First-principles data

When a surface Zn atom (bonded to 3 O and 2 F; 1.4 Å below the adsorbate-free surface's top heavy atom) beside intact adsorbed EtSH on fluorinated wurtzite-phase ZnO(10-10) carrying 11.9 F/nm² (coverage 0.75 per nm²) is calculated with HSE06 ΔSCF on r2SCAN+rVV10 geometries (remark: its lab check passed, but had no case like this; the surface is metastable, as it has a lower form; its calibration, in a metal, may not carry over; a bond of the surface opens), the Zn 2p3/2 binding energy (referenced to the vacuum level of the adsorbate-free surface, calibrated to one measured line) is 1028.26 eV. We ran r2SCAN meta-GGA on a Ga atom (bonded to 4 O; 3.41 Å from the defect) at an O vacancy with one H 2.4 Å away (charge -1; as H on metal; the missing O was bonded to 3 In and 1 Ga; the metals nearest to the vacant site are Ga at 1.4 Å, In at 1.9 Å, In at 2.1 Å, In at 2.5 Å and Ga at 3.4 Å) in amorphous InGaZnO4 (remark: not checked against measurements; a learned potential made the glass; it may ionize in a larger cell; metals trap two of the electrons, and in HSE06 such forms are almost never as stable as charge +1; without the cell's charged background, about 0.2 eV higher per unit of positive charge; with the core hole its sign may differ) and found that its Ga 1s binding energy shift without final-state effects, relative to the Ga average in the defect-free film is -0.24 eV and its initial-state Ga 1s core-level binding energy shift relative to the same atom in the defect-free structure is -0.32 eV. When the removal of one surface atom as SiCl(g) on Si(111)–OH (one OH per topmost Si) after Cl substitution at 7.8 sites per nm² (1.15 nm² cell) is calculated with r2SCAN+rVV10 (remark: not checked against measurements; an upper bound), the energy cost of removal at the easiest site found, with any ligands abstracted from the surface is 6.27 eV. When O at an interstitial site adjacent to a S atom occupying a C lattice site in 4H-SiC (4H polytype, charge +1, spin 1/2, on the quasi-cubic site of C, about C1 symmetry, nucleus: S with 4 Si at 2.17 to 2.30 Å, part of the defect, 5.59 Å from the atom with the most spin) is calculated with DD-PBE0 on HSE06 geometries (remark: this charge is never the stable one), the CQ(³³S) is 6.84 MHz and the site spin magnetisation (Voronoi-cell integration) is 0.001 electrons. We ran harmonic transition-state theory on r2SCAN+rVV10//rev-vdW-DF2 on HCOOH(ads) → HCOO(ads) + H(ads) on Mo(110) at a N(CH3)2 precoverage of 2.7 nm⁻² (1.12 nm² cell) (remark: the same calculation in rev-vdW-DF2 missed its lab check on clean surfaces' barriers; any barrier to entering the layer is left out) and found that its log10 of the reactive sticking coefficient at 300 °C, neglecting site blocking by the layer is 0.0. We ran r2SCAN+rVV10 on one Re atom on free-standing monolayer 1T-TiS2 with one S vacancy in the upper face (at the transition state for passing through) and found that its deformation energy of the sheet is 4.00 eV. When CH3C(CH2)CH3 adsorbed on Al-terminated θ-CuAl2(001) precovered with 2.7 (Cp) per nm² (1.83 nm² cell) is calculated with rev-vdW-DF2, the d_max(C-C) within the adsorbate is 1.50 Å. When gaseous Si2H5Cl (name: chlorodisilane) is calculated with binary-encounter-Bethe (BEB) theory on G0W0 levels//ωB97X-D3(BJ) (remark: not checked against measurements), the total ionisation cross section σ_ion for 100 eV electrons is 11.3 Å², the total ionisation cross section σ_ion for 200 eV electrons is 8.36 Å², the total ionisation cross section σ_ion for 500 eV electrons is 4.65 Å² and the total ionisation cross section σ_ion for 1000 eV electrons is 2.75 Å². When Fe solute in Re (space group P63/mmc) is calculated with r2SCAN meta-GGA (remark: this method missed its lab check on differences between solutes), the equilibrium vacancy-mechanism diffusion activation energy Q, measured from its lowest-energy site is 4.76 eV. We ran PBEsol with a finer k-mesh on r2SCAN+rVV10 geometries on a shorted capacitor of polar (Pca21) Hf0.5Zr0.5O2 (111) between Pt(111) electrodes (6 cation planes thick, ordered alloy, fcc Pt strained to fit the film, abrupt single-domain model, polarization counted from cubic fluorite, polarized from bottom to top, with one O vacancy just above cation plane 5 from the bottom (by its place in the cubic fluorite), on a site that is fourfold in the bulk, one per 45 Å², neutral cell) (remark: not checked against measurements; an electrode reconstructed) and found that its VFE (uncorrected, relative to O2 at 0 K) is 5.11 eV. When Na on Al's site in α-Al2O3 (space group R-3c) (charge +1, spin 3/2, about C3 symmetry, nucleus: Al with 6 O at 1.81 to 2.03 Å, 1.88 Å from the atom with the most spin, mean of 3 alike) is calculated with r2SCAN on HSE06 geometries (remark: the ground state is unsure), the ²⁷Al CQ is -5.21 MHz and the site spin magnetisation (Voronoi-cell integration) is -0.006 electrons. We ran r2SCAN meta-GGA on vacancy-mediated Fe diffusion in Au (space group Fm-3m) (on Au's site, paired with a vacancy of Au) and found that its QTAIM charge of Fe in the ground-state configuration is 0.91 e, its m_Fe, lowest-energy state is 3.27 Bohr magnetons, its defect relaxation volume in the ground state is -10.3 Å³ and its closest Fe-Au contact in the lowest-energy structure is 2.82 Å. We ran DD-PBE0 on HSE06 geometries on a Hf atom occupying a Zr lattice site adjacent to a C atom occupying an O lattice site in monoclinic ZrO2 (space group P21/c) (charge -1, spin 1/2, on the O site with 4 Zr at a mean 2.21 Å, about C1 symmetry, nucleus: Zr with 6 O at 2.06 to 2.33 Å and 1 C at 2.19 Å, 2.19 Å from the atom with the most spin) (remark: this charge is never the stable one) and found that its quadrupolar coupling constant of ⁹¹Zr is -26.5 MHz and its site spin magnetisation (Voronoi-cell integration) is 0.024 electrons. When an Al atom occupying a Zn lattice site in MgZn7Se8 (space group F-43m) (an ordered alloy, on the 24g site with 4 Se neighbours at a mean 2.46 Å) is calculated with DD-RSH-CAM (remark: this method missed its lab check), the most positive thermodynamically stable charge state is 1 e and the q_min (lowest stable charge state) is 0.00 e. We ran DFT (PBEsol) on intergranular diffusion of Ru along the Σ5 (310)[001] symmetrical tilt boundary in fcc Cu (remark: the same calculation in r2SCAN missed its lab check; may depend on the cell's width) and found that its diffusion activation energy along [1-30], including any defect formation is 1.83 eV, its minimum activation energy over directions, referenced to bulk diffusion is -1.20 eV and its ΔQ + E_seg for the direction of lowest activation energy, with ΔQ = Qgb − Q_bulk is -1.44 eV. When a Ru atom occupying a Sc lattice site in ScAl (space group Pm-3m) (rich limits set by the pure elements or spontaneous vacancies, ignoring other compounds) is calculated with RPBE on r2SCAN geometries (remark: not checked against measurements; may not be converged with the cell's size), the heat of solution of bulk ruthenium at the Sc-rich limit is 0.36 eV and the heat of solution of bulk ruthenium at the Al-rich limit is -0.50 eV. We ran transition-state theory on ωB97M-V//r2SCAN+rVV10 on the reaction Cr(CO)6 → Cr(CO)5* + CO (neutral ligand's displacement) on hydroxylated monoclinic HfO2(-111) with 2.3 terminal and 2.3 bridging OH/nm² (1.31 nm² cell) (remark: not checked against measurements; a more strongly bound state lies off this path; the barrier may be largely the molecule's release from another site) and found that its log10(k/s⁻¹) from the adsorbed state at 100 °C is -5.3, its log10(k/s⁻¹) from the adsorbed state at 200 °C is -1.3, its log10(k/s⁻¹) from the adsorbed state at 300 °C is 1.4 and its log10(k/s⁻¹) from the adsorbed state at 400 °C is 3.3. When the reactant complex of the gas-phase protolysis Ru(acac)3 + HCl → Ru(acac)2Cl + Hacac (doublet; Hacac: acetylacetone (enol), acac: acetylacetonate) is calculated with PW6B95-D3(BJ)//ωB97X-D3(BJ) (remark: not checked against measurements), the relative enthalpy at 298 K (vs. separated reactants) is -32.4 kJ mol⁻¹. When the reaction CH3* + H* → CH4(g) (recombinative desorption) at facing atoms of two dimer rows (Ge-CH3 and Ge-H) on otherwise clean Ge(001)-2×1 (2.56 nm² cell) is calculated with RPBE//r2SCAN+rVV10 (remark: not checked against measurements), the reaction energy to the separated products is -0.13 eV, the reaction energy to the adsorbed products, before desorption is -0.03 eV and the E_des of the gaseous product is -0.10 eV. We ran r2SCAN+rVV10 on the reaction Cu* + dmpe(g) → Cu(dmpe)* (dmpe = 1,2-bis(dimethylphosphino)ethane) at a top Cu atom (originally bonded to 3 Cl) on (110) surface of CuCl (1.60 nm² cell) (remark: not checked against measurements; the whole slab distorted, so it may not be the real surface) and found that its ligand-uptake reaction energy is -2.66 eV. We ran PBE0-D3(BJ) on r2SCAN+rVV10 geometries on one CH4 molecule in amorphous GeSe2 (at one cell's lowest site, centred 3.27 Å from the nearest atom of the undisturbed glass, closest contact H to Se 2.88 Å) (remark: not checked against measurements; a learned potential made the glass) and found that its binding energy of the dissolved species in the host (free gas as zero, negative if bound) is -0.30 eV. When a free-standing Hf0.5Zr0.5O2 slab (parent phase: monoclinic P21/c, orientation: (-111), cation layers: 6) (Hf and Zr in alternate planes, with 2 H2O taken up on each face, doped with 1 Ge for Hf per 44 Å² cell, dopants in the outermost cation layer at the face with the higher vacuum level before doping) is calculated with one-shot HSE06 on r2SCAN+rVV10 orbitals and geometries (remark: not checked against measurements; includes a lasting rearrangement of the host; sensitive to the arrangement of H; the k-mesh can miss a band edge), the vacuum level minus VBM at the face whose vacuum level was higher before doping is 6.88 eV, the IP (face with the lower vacuum level prior to doping) is 7.28 eV, the χ at the face whose vacuum level was higher before doping is 1.35 eV, the EA, face with the lower undoped vacuum level is 1.74 eV and the theoretical E_gap (counting any surface states) is 5.53 eV. When a Zn atom (bonded to 3 O and 1 H; to 4 O without the defect; 1.64 Å from the defect) at an O vacancy holding one H (charge -1; as H on metal; the missing O was bonded to 1 Ga and 2 Zn; nearest metals Zn at 1.6 Å, Ga at 1.6 Å, Zn at 2.6 Å, Zn at 2.7 Å and Zn at 3.4 Å) in amorphous In-Ga-Zn oxide (In:Ga:Zn = 2:1:1) is calculated with HSE06 on r2SCAN geometries (remark: such values missed their lab check; a learned potential made the glass; it may ionize in a larger cell; metals trap two of the electrons, and in HSE06 such forms are almost never as stable as charge +1), the ⁶⁷Zn NMR quadrupolar coupling parameter C_Q is 15.3 MHz. We ran RPBE on the Au–vacancy pair moving on the Nb sublattice in Nb (space group Im-3m) (path: the lowest for long-range travel) (remark: an unconfirmed saddle; the same calculation in PBEsol missed its lab check) and found that its lowest eigenvalue of the saddle-point elastic dipole tensor relative to the orientation-averaged ground state (positive for lattice expansion) is -3.6 eV, its intermediate principal value of the saddle-point elastic dipole tensor relative to the orientation-averaged ground state (positive = expansive) is 3.6 eV and its max. principal value of the migration dipole tensor, transition state minus orientational average of the ground state (> 0 for expansion) is 3.6 eV.